Computed values

gaseous ZnCl(acac), name: (acetylacetonato)chlorozinc by G0W0@ωB97X-D3(BJ)//ωB97X-D3(BJ) (remark: not checked against measurements) -> BE of occupied level 2 (levels counted from the highest, degeneracies grouped) 10.3 eV, BE of occupied level 3 (levels counted from the highest, degeneracies grouped) 10.9 eV, BE of occupied level 4 (levels counted from the highest, degeneracies grouped) 10.9 eV, BE of occupied level 5 (levels counted from the highest, degeneracies grouped) 11.9 eV, BE of occupied level 6 (levels counted from the highest, degeneracies grouped) 12.2 eV, BE of occupied level 7 (levels counted from the highest, degeneracies grouped) 12.9 eV
reaction Ru(Me-amd)2(CO)2* → Ru(Me-amd)(CO)2* + Me-amd* on Ru(0001) precovered with 1.3 Me-amd per nm², 1.59 nm² cell, Me-amd: N,N'-dimethylacetamidinate by optB88-vdW//rev-vdW-DF2 (remark: the same calculation in rev-vdW-DF2 missed its lab check on clean surfaces' barriers; the search may have missed a lower arrangement of the layer) -> activation barrier relative to the adsorbed reactant 0.40 eV, saddle-point energy with respect to the gaseous reactant -3.99 eV
MeCpH(ads) → MeCp(ads) + H(ads) on Ir(100), MeCpH: 1-methylcyclopentadiene by optB88-vdW//rev-vdW-DF2 (remark: the same calculation in rev-vdW-DF2 missed its lab check) -> activation barrier relative to the adsorbed reactant 0.39 eV, saddle-point energy with respect to the gaseous reactant -2.57 eV
single niobium atom on the (111) face of gold by r2SCAN+rVV10 (remark: this method missed its lab check on metal adatoms; the adatom is metastable, as it's lower once it enters or rearranges the surface) -> ΔE_ads from the free atom (negative = exothermic) -3.537 eV
a-InGaZnO (In:Ga:Zn = 5:1:6), O atom (bonded to 2 In and 2 Zn; 3.30 Å from the defect) at interstitial H (charge +1; as a hydroxyl; nearest metals Zn at 2.4 Å, Ga at 2.6 Å, Zn at 2.6 Å, Zn at 2.7 Å and In at 2.8 Å) by HSE06 on r2SCAN geometries (remark: such values missed their lab check; a learned potential made the glass) -> ¹⁷O quadrupolar coupling constant C_Q 1.47 MHz
RuAl [Pm-3m], free-standing 1.83 nm diameter [110] nanowire, 84 atoms per repeat, as Al42Ru42 by RPBE on rescaled r2SCAN geometries (remark: not checked against measurements) -> E − E_bulk per atom at 0 K 0.435 eV atom⁻¹, (E − E_bulk)/A at 0 K (A the nominal surface area) 2.35 J m⁻²
Zn replacing Ga near the interface of Si3N4 on the polar GaN surfaces, in the GaN, 3.5 Å away from interface 1 with Si3N4, gallium face (0001) by HISS (remark: one site in one model; the same calculation in HSE06 missed its lab check) -> (0/-1) charge transition level above the VBM of GaN 0.98 eV
hydroxylated α-Al2O3(0001), with 15.3 bridging OH per nm², band of the skeletal bend at CH bonded to two C (the 3rd highest in wavenumber of 4 such; one mode per cell) at the reacting site after the step O-H* + SiPh(OMe)3 → O-SiPh(OMe)2* + MeOH, 1.4 nm² cell by r2SCAN+rVV10 (remark: the product may have lower forms) -> contribution of the assigned motion to the band 59 %
rock-salt TaC [Fm-3m], Ir on Ta's site by RPBE (remark: not checked against measurements) -> trace of the relaxation volume tensor -0.6 Å3, dE_f/dε for biaxial strain in the (001) plane, tension positive 21 meV/%, strain derivative of the defect formation energy under uniaxial tension along [100] 9 meV/%
O_i near the SiO2/Si0.75Ge0.25(001) interface, Si0.75Ge0.25 coherently strained to Si, d = 1.7 Å from interface 1 into Si0.75Ge0.25, q = +2: 3 Si neighbours, q = 0: 2 Si neighbours by TASK (remark: one site in one model; shallow levels aren't counted) -> equilibrium defect charge state across the full band gap of Si0.75Ge0.25 0.00 e
(11-20) 4H-SiC with a nitrided SiO2 dielectric, Si atom (bonded to 1 H at 1.83 Å and 4 C at 1.89 to 1.94 Å; bonded to the added H; 3.8 Å into the 4H-SiC from the interface) at interstitial H (charge -1; 3.7 Å into the 4H-SiC from the interface) in a stack by HSE06 ΔSCF (remark: atoms' shifts narrowly missed their lab check; one small model of the interface; the frozen core made Si's shifts 12% too large in test molecules) -> Si 2p core-level shift (CLS) referenced to the same atom in the defect-free cell -0.60 eV
gaseous Si(NsBu2), name: (di-sec-butylamido)silicon by binary-encounter-Bethe (BEB) theory on G0W0 levels//ωB97X-D3(BJ) (remark: not checked against measurements) -> electron impact energy at maximum σ_ion 69 eV
NH2/NH-terminated β-Si3N4(0001) (6.0 NH2/nm², 6.0 NH/nm²), etch step (*N)SiF3 + SF4(g) → *N(SF3) + SiF4(g) (SF4 breaking the last Si-N back bond; once the site has reacted with 2 HF; the site also has a dative bond), lateral cell size: 1.50 nm² by HSE06-D3(BJ)//r2SCAN+rVV10 with a ωB97M-V cluster correction (remark: not checked against measurements; the reference surface relaxed to a lower form) -> reactant adsorption energy (negative if bound) -0.47 eV
a single Os adatom on bare NiSi(010), in the setting Pnma, whose b is the shortest axis by r2SCAN+rVV10 (remark: this method missed its lab check on barriers; the thin slab distorts; the surface is metastable, as it has a lower form) -> hopping diffusion barrier E_hop along the lowest-barrier direction 1.625 eV
reaction Zr(CH3O)(MeCp)2* → Zr(MeCp)2* + CH3O* on Si-terminated ZrSi2(021) (axes c < a < b) by RPBE//rev-vdW-DF2 (remark: the barrier may be far too high, as the top wasn't joined to the reactant; no saddle, as the path falls straight to the products) -> forward barrier on the proposed reaction coordinate, measured from the adsorbed reactant 1.05 eV
Si(CH3)3(ads) → Si(CH3)2(ads) + CH3(ads) on Al/Cu-terminated θ CuAl2(101) by optB88-vdW//rev-vdW-DF2 (remark: the same calculation in rev-vdW-DF2 missed its lab check) -> activation barrier relative to the adsorbed reactant 0.78 eV
Ge(110), with one H on each top Ge atom, etch step (*Ge)(*GeH)2Ge• + CHF3(g) → (*Ge)(*GeH)2GeF + CHF2(g) (the dangling bond taking F from CHF3), 1.36 nm² cell by HSE06-D3(BJ)//r2SCAN+rVV10 (remark: not checked against measurements) -> reactant adsorption energy (negative if bound) -0.17 eV, ΣE(isolated products) − ΣE(isolated reactants) 0.67 eV, reaction energy ΔEr (free reactants to adsorbed products, desorption excluded) 0.54 eV, desorption energy of the gas-phase product 0.13 eV
3C-GaP, S-S pair (S_P–S_P), charge +1, spin 1/2, about C2v symmetry, nucleus: P with 4 Ga at 2.32 to 2.36 Å, 6.0 Å from the atom with the most spin, mean of 2 alike by DD-PBE0 on HSE06 geometries (remark: this charge is never the stable one; the isotropic part lacks core polarization) -> isotropic ³¹P hyperfine coupling constant 62.0 MHz, b(³¹P) (A∥ = a + 2b) 2.94 MHz
luzonite Ga3AlAs4 [P-43m], Cr on Al's site, an ordered alloy by r2SCAN with HSE06 band edges (remark: a charge may not be stable; this method missed its lab check) -> lowest charge state that is stable -2 e
an extra Ir atom in amorphous Si2N2O, charge +2, Fermi level at mid-gap, mean over cells' lowest sites by DD-PBE0 on r2SCAN geometries (remark: not checked against measurements; a learned potential made the glass; the guest binds to a flaw of the glass in some cells) -> E_sol (ref. free Ir atom) -0.95 eV
SiHI2 adsorbed on Si-terminated MnP-type RhSi(011) (axes b < a < c) precovered with 4.4 CH2CHCH2 per nm², periodic surface cell of 1.58 square nanometres by optB88-vdW//rev-vdW-DF2 (remark: the same calculation in rev-vdW-DF2 missed its lab check on clean surfaces; the layer rearranges into a higher form than its reference, and a lower one may exist) -> formation energy relative to HI(g), SiH4(g) and H2(g) -2.17 eV
gaseous BCl2(NHtBu), name: (tert-butylamino)dichloroborane by binary-encounter-Bethe (BEB) theory on G0W0 levels//ωB97X-D3(BJ) (remark: not checked against measurements) -> total electron ionization cross section at 12 eV 0.336 Å², total electron ionization cross section at 15 eV 2.46 Å², total electron ionization cross section at 20 eV 7.56 Å², total electron ionization cross section at 30 eV 14.9 Å², total electron ionization cross section at 50 eV 21.0 Å², total electron ionization cross section at 70 eV 22.1 Å²
a-InGaZnO (In:Ga:Zn = 2:3:1), Zn atom (bonded to 4 O; 3.22 Å from the defect) at an O vacancy (charge 0; the missing O was bonded to 2 Ga and 1 Zn; nearest metals Ga at 1.5 Å, Zn at 1.8 Å, In at 2.5 Å, Ga at 3.0 Å and Zn at 3.2 Å) by r2SCAN (remark: not checked against measurements; a learned potential made the glass; with the core hole its sign may differ) -> Zn 1s BE shift (initial state only) vs. mean Zn BE of the defect-free film -0.23 eV, Zn 1s binding energy shift in the initial-state approximation, relative to the same atom without the defect -0.21 eV
a-InGaZnO4 with interstitial O, charge -2, as an oxide ion, with O bonded to Ga at 1.88 Å, Zn at 1.93 Å, Zn at 2.10 Å, Zn at 2.20 Å by r2SCAN (remark: a learned potential made the glass) -> highest local vibrational mode frequency of the defect (harmonic, frozen host) 591 cm-1, q_Bader of that O -1.29 e
elementary step HCOOH* → HCO* + OH* over Mo(321) in the presence of 3.0 preadsorbed (CH3)3CN species per nm², periodic surface cell of 1.67 square nanometres by optB88-vdW//rev-vdW-DF2 (remark: not checked against measurements; the layer rearranges into a lower form than its reference; the layer has a lower arrangement that the search missed; the search may have missed a lower arrangement of the layer) -> reaction energy E_rxn, non-interacting separate adsorbates -1.80 eV
sinoite (Si2N2O), F-P pair (F_O–P_Si), lowest formation energy configuration for each q by HSE06 (remark: not checked against measurements) -> relaxation volume in charge state 0 8.1 Å3, rate of change of formation energy with (001) in-plane biaxial tensile strain at charge 0 -162 meV/%, strain coefficient of the formation energy for uniaxial stress along [100], tension positive, charge state q = 0 -42 meV/%
the reaction TaNI3* + H* → TaNI2* + HI* on N-terminated ε-TaN(10-11) by harmonic transition-state theory on optB88-vdW//rev-vdW-DF2 (remark: the same calculation in rev-vdW-DF2 missed its lab check on barriers; the barrier may be too low, as DFT didn't follow the whole path; the saddle is mainly another motion than the bond's breaking) -> log10 of the site-normalized forward rate constant in s⁻¹ at unit coverages, 200 °C -14.8, log10 of the site-normalized forward rate constant in s⁻¹ at unit coverages, 300 °C -9.8, log10 of the site-normalized forward rate constant in s⁻¹ at unit coverages, 400 °C -6.3
wurtzite ZnO, Na interstitial defect (Na_i), defects of charge +1 at 1×10²⁰ cm⁻³, no scattering by free electrons or holes, mean over crystal directions by HSE06 (partly with r2SCAN force constants) + T-matrix and Boltzmann transport (remark: the same calculation in r2SCAN missed its lab check on dopants that give free carriers; the defect's scattering is probably a little low) -> lattice thermal conductivity (T = 300 K, boundary mean free path Λb = 20 nm) 8.71 W/m·K, lattice thermal conductivity (T = 300 K, boundary mean free path Λb = 100 nm) 15.9 W/m·K, lattice thermal conductivity (T = 300 K, boundary mean free path Λb = 1000 nm) 27.0 W/m·K
gaseous InMe2(OtBu), name: (tert-butoxo)dimethylindium by G0W0@ωB97X-D3(BJ)//ωB97X-D3(BJ) (remark: not checked against measurements) -> BE of occupied level 14 (levels counted from the highest, degeneracies grouped) 23.8 eV, BE of occupied level 15 (levels counted from the highest, degeneracies grouped) 24.1 eV, BE of occupied level 16 (levels counted from the highest, degeneracies grouped) 24.3 eV, BE of occupied level 17 (levels counted from the highest, degeneracies grouped) 24.6 eV, BE of occupied level 18 (levels counted from the highest, degeneracies grouped) 29.2 eV
aqueous cleavage of the Si-O bond of Si(OH)-O at a corner of the cube Si8O12, whose other corners bear H (a cluster model of SiO2) by water (helped by H3PO4), 3 extra explicit H2O, [etchant] = 1 M, associative pathway by LC-ωPBE-D3(BJ)/SMD//B3LYP-D4 (remark: this method missed its lab check; the change with temperature is unreliable) -> log10 of the pseudo-first-order Eyring rate constant per bond in s⁻¹ at 80 °C and 1 mol/L etchant -2.4, log10 of the pseudo-first-order Eyring rate constant per bond in s⁻¹ at 160 °C and 1 mol/L etchant -1.7
the aqueous cleavage of the Ga-As bond of Ga(OH)2(H2O)-AsH2 (a cluster model of GaAs) by HF, 6 further explicit waters, etchant at 1 mol/L, a path on which the metal first binds the new group by r2SCAN-D4/SMD//B3LYP-D4 (remark: this method missed its lab check; in ωB97M-V/SMD it lies below a neighboring minimum, so is no barrier from that side; includes the metal's uptake of water; the metal may hold too few waters) -> relative Gibbs energy of TS3 (Ga-As scission, 25 °C, separated reactants = 0) -6.9 kJ mol⁻¹
the reaction PtCl2(CO)2* → PtCl2(CO)* + CO* on Si-terminated PtSi(011) (axes b < a < c) precovered with 3.8 N(CH3)2 per nm², 1.58 nm² cell by rev-vdW-DF2 (remark: this method missed its lab check on clean surfaces' barriers; DFT didn't follow the whole path; it binds differently on the clean surface; the clean surface's value is doubtful) -> transition-state energy relative to that on the clean surface, both referenced to the gas phase 1.18 eV